tetragonal ordered FeGa₀.₅Al₀.₅ (I4/mmm, no. 139) by r2SCAN meta-GGA → L* (CIELAB colour) 73, redness (a*) 3, color parameter b* -1, C*_ab 3
Nb3VRu2 (Cmmm) by r2SCAN meta-GGA → L* (CIELAB colour) 83, redness (a*) -1, color parameter b* 4, C*_ab 4
orthorhombic La1 Rh1 Sb1 (Pnma, no. 62) by r2SCAN meta-GGA → L* (CIELAB colour) 71, redness (a*) -2, color parameter b* -2, C*_ab 2
tetragonal Ca1 Ga6 Ir1 (P4/mmm, no. 123) by r2SCAN meta-GGA → L* (CIELAB colour) 78, redness (a*) 2, color parameter b* 0.00, C*_ab 2
hexagonal Ca2 Ge3 Pt6 (P-62m, no. 189) by r2SCAN meta-GGA → L* (CIELAB colour) 75, redness (a*) 1, color parameter b* -3, C*_ab 3
tetragonal Cu1 Ge2 Pt7 (I4/mmm, no. 139) by r2SCAN meta-GGA → L* (CIELAB colour) 82, redness (a*) 0.00, color parameter b* 1, C*_ab 1
monoclinic Pd3 Sb1 Sn1 (Cm, no. 8) by r2SCAN meta-GGA → L* (CIELAB colour) 79, redness (a*) 2, color parameter b* 3, C*_ab 3
tetragonal Au3 Mg2 Sc1 (P4/mmm, no. 123) by r2SCAN meta-GGA → L* (CIELAB colour) 85, redness (a*) 3, color parameter b* 9, C*_ab 9
tetragonal B2 Rh2 Y1 (I4/mmm, no. 139) by r2SCAN meta-GGA → L* (CIELAB colour) 73, redness (a*) 1, color parameter b* 3, C*_ab 3
Ca3Zn3Ga (C2/m) by r2SCAN meta-GGA → L* (CIELAB colour) 82, redness (a*) 2, color parameter b* 7, C*_ab 8
Y6Si2PSe3 (C2/m) by r2SCAN meta-GGA → L* (CIELAB colour) 64, redness (a*) 2, color parameter b* 3, C*_ab 4
V3S4 (P63/m) by r2SCAN meta-GGA → L* (CIELAB colour) 62, redness (a*) -1, color parameter b* 0.00, C*_ab 1
Sc6MoAs2 (P-62m) by r2SCAN meta-GGA → L* (CIELAB colour) 75, redness (a*) 7, color parameter b* 6, C*_ab 9
tetragonal ordered Zr₀.₅Ti₀.₅Fe (P4/mmm, no. 123) by r2SCAN meta-GGA → L* (CIELAB colour) 76, redness (a*) 1, color parameter b* 1, C*_ab 2
hexagonal As1 Co1 (P6₃/mmc, no. 194) by r2SCAN meta-GGA → L* (CIELAB colour) 76, redness (a*) -1, color parameter b* 16, C*_ab 16
orthorhombic Ag5 Ir1 La6 (Cmmm, no. 65) by r2SCAN meta-GGA → L* (CIELAB colour) 78, redness (a*) -8, color parameter b* 6, C*_ab 10
tetragonal Cu1 Pt2 Sc1 (I4/mmm, no. 139) by r2SCAN meta-GGA → L* (CIELAB colour) 80, redness (a*) 2, color parameter b* 2, C*_ab 3
orthorhombic Ag4 Al1 Mg1 (Amm2, no. 38) by r2SCAN meta-GGA → L* (CIELAB colour) 87, redness (a*) 3, color parameter b* 2, C*_ab 3
orthorhombic Al2 Pt5 Sr1 (Immm, no. 71) by r2SCAN meta-GGA → L* (CIELAB colour) 80, redness (a*) 0.00, color parameter b* -3, C*_ab 3
cubic ordered Hf₀.₇₅Ti₀.₂₅C (Pm-3m, no. 221) by r2SCAN meta-GGA → L* (CIELAB colour) 72, redness (a*) 0.00, color parameter b* 1, C*_ab 1
monoclinic In3 Ir2 Sr2 (C2/m, no. 12) by r2SCAN meta-GGA → L* (CIELAB colour) 73, redness (a*) 5, color parameter b* 0.00, C*_ab 5
orthorhombic Li4 Pb1 Sn1 Sr2 (Pmm2, no. 25) by r2SCAN meta-GGA → L* (CIELAB colour) 79, redness (a*) 1, color parameter b* 2, C*_ab 2
CaPdPt2Si2 (P-3m1) by r2SCAN meta-GGA → L* (CIELAB colour) 83, redness (a*) -1, color parameter b* 9, C*_ab 9
rhombohedral Ag4 Mg2 Y1 Zn1 (R-3m, no. 166) by r2SCAN meta-GGA → L* (CIELAB colour) 82, redness (a*) 5, color parameter b* 0.00, C*_ab 5
hexagonal Al1 N2 Zn1 Zr4 (P-6m2, no. 187) by r2SCAN meta-GGA → L* (CIELAB colour) 76, redness (a*) 0.00, color parameter b* -3, C*_ab 3
inverse perovskite Sm₃InN by r2SCAN meta-GGA → L* (CIELAB colour) 80, redness (a*) 4, color parameter b* 5, C*_ab 7
rhombohedral Ga3 In6 Sn1 (R32, no. 155) by r2SCAN meta-GGA → L* (CIELAB colour) 93, redness (a*) 1, color parameter b* -1, C*_ab 2
La2YRh9 (R-3m) by r2SCAN meta-GGA → L* (CIELAB colour) 83, redness (a*) 1, color parameter b* 4, C*_ab 4
V4W5Cr (P4/mmm) by r2SCAN meta-GGA → L* (CIELAB colour) 80, redness (a*) 0.00, color parameter b* 1, C*_ab 1
orthorhombic Pt1 Sn2 Sr1 (Cmcm, no. 63) by r2SCAN meta-GGA → L* (CIELAB colour) 73, redness (a*) -2, color parameter b* -2, C*_ab 3
La4YSc3Se8 (R-3m) by r2SCAN meta-GGA → L* (CIELAB colour) 61, redness (a*) 12, color parameter b* 33, C*_ab 35
monoclinic Pd8 Se1 Te2 (C2/m, no. 12) by r2SCAN meta-GGA → L* (CIELAB colour) 77, redness (a*) 0.00, color parameter b* 2, C*_ab 2